First-principles data

Compound  Symmetry  System  Theory  Result
BiCuS (010)  Pnma, #62  -  DFT-r2SCAN  vacuum work function 4.52 eV
Ba2MnO4  I4/mmm, #139  -  DFT-r2SCAN  mass density 6.41 g/cm3; formation energy ΔE_cp relative to the most competing phases 30 meV atom⁻¹; cohesive energy E_c 5.32 eV/atom
Hf2Mo2C3  R-3m, #166  -  DFT-r2SCAN  average volume per atom 12.4 Å³ per atom
zincblende AlP  F-43m, #216  -  HSEsol  net spin moment 0.00 μB/atom
Ni4GeAs  Pnma, #62  -  DFT-r2SCAN  average volume per atom 11.9 Å³ per atom
In5As3Se3  Cm  -  DFT-r2SCAN  B_0 37 GPa
LaPdBi2 (101)  P4/nmm, #129  -  r²SCAN+rVV10  surface energy per unit area 0.86 J m⁻²
Ca2AlSnSi2O9F  P1, #1  -  DFT-r2SCAN  net spin moment 0.00 μB/atom
Tm2Mn2Co15 (10-11)  R-3m, #166  -  RPBE  adsorption energy of atomic nitrogen at the GGA-RPBE level -0.66 eV
KZnScTe3  Cmcm  (130) surface  r²SCAN+rVV10  surface energy per unit area 0.40 J m⁻²
Ti3IrO (130)  Cmcm, #63  -  DFT-r2SCAN  surface energy per unit area 1.90 J m⁻²
stillwellite-type SrBPO5  -  -  DFT-HSE06  computed band-gap energy 7.46 eV